Calculated properties

When Ga1 Mg2 (P-62c) is calculated with DFT (r2SCAN), the computed band gap is 0.00 eV.